First-principles data

We ran DFT-PBEsol on NaCdP in P63/mmc and found that its calculated energy band gap is 0.27 eV.
We ran DFT-r2SCAN on tetragonal intermetallic CrMn$_{2}$Ni in P4/mmm, No. 123 (ε = +1.5% along [100], all other strain components zero) (remark: doubtful; without LO-TO splitting) and found that its ω$_{max}$(Γ) is 252 cm⁻¹.
When cubic intermetallic MgNiCuZn in F$\bar{4}$3m, No. 216 is calculated with PET-OMat-S (machine-learned potential), the Hill-averaged shear modulus G$_{H}$ is 28.39 GPa, the isotropic Young's modulus in the Voigt–Reuss–Hill (VRH) scheme is 77.96 GPa, the elastic stiffness constant C$_{11}$ is 109.6 GPa, the elastic stiffness constant C$_{12}$ is 98.50 GPa, the elastic stiffness constant C$_{44}$ is 70.28 GPa and the Poisson's ratio (Voigt–Reuss–Hill average) is 0.373.
When monoclinic Ca$_{3}$WO$_{6}$ (tricalcium tungstate) in C2/m, No. 12 is calculated with DFT-PBEsol (remark: doubtful), the electron band mass is 1.11 m_e.
When trigonal TlScCdF$_{6}$ (thallium scandium cadmium fluoride) in P312, No. 149 is calculated with mBEEF (remark: doubtful), the directional harmonic mean hole mass ⟨1/m$_{h}$*⟩⁻¹ is 1.852 m_e.
We ran DFT-HSE06 on orthorhombic ordered In$_{0.8}$Al$_{0.2}$N in Imm2, No. 44 and found that its calculated direct band gap is 1.097 eV.
We ran DFT-HSE06 on CaGaP in P4/nmm and found that its cell volume per atom is 23.6 Å³ per atom.
When Ba2Cu3P in Pmm2 is calculated with DFT-PBEsol, the incompressibility is 54 GPa.
When Au2SnIn in Fm-3m is calculated with RPA@r2SCAN (remark: doubtful: it includes the strain energy of another functional's geometry), the E$_{f}$ is -0.03 eV per atom.
When tetragonal intermetallic YAg$_{2}$Zn$_{2}$ in I4/mmm, No. 139 (under biaxial strain of +1.2% in the (110) plane) is calculated with DFT (LDA), the electronic DOS in a window of about ±0.2 eV centered on the Fermi energy is 0.552 states/eV per atom.
We ran DFT-HSE06 on Fr2TlGaCl6 in Fm-3m and found that its calculated energy band gap is 3.61 eV.
We ran DFT-r2SCAN on trigonal BaLaPd$_{2}$Sb$_{2}$ (barium lanthanum palladium antimonide) in P$\bar{3}$m1, No. 164 and found that its E$_{f}$ is -1.18 eV per atom.
We ran OFR2 on Al4P3As in R3m (-1% biaxial strain in the (0001) plane) and found that its ΔE vs. the undeformed cell is 2.634 meV atom⁻¹ and its mean biaxial stress (tension positive) is -1.906 GPa.
We ran DFT-PBEsol on Mg2Zn4S5Se in Pmm2 and found that its cell volume per atom is 16.8 Å³ per atom.
When ZrRhBi in F-43m is calculated with SCAN, the cell volume per atom is 21.6 Å³ per atom.
We ran DFT-r2SCAN on rhombohedral LiLa$_{2}$NbO$_{6}$ (lithium lanthanum niobium oxide) in R3, No. 146 (remark: doubtful) and found that its cell volume per atom is 12.6 Å³ per atom.